Rh in No. 225, strained along the (110) plane normal, no lateral cell relaxation
functional: r2SCAN meta-GGA
remark: run without spin, though a magnetic state lies lower at the highest stress
volume change at 1.2% tensile strain: 1.2 %
volume change at 3% tensile strain: 3.0 %
volume change at 6% tensile strain: 6.0 %
volume change at 9% tensile strain: 9.0 %